[r2SCAN+rVV10] (11-20)-oriented Li4HgSn3F18 surface [R-3]: surface energy = 0.62 J/m2